Calculated properties

formula; space group; system; theory; calculated smallest direct gap [eV]
orthorhombic AlGa2N4Sc; No. 65; biaxially strained by +1% in the (010) plane; evGW0@r2SCAN; 1.548
orthorhombic BaBi2S4; No. 63; -; LDA; 0.857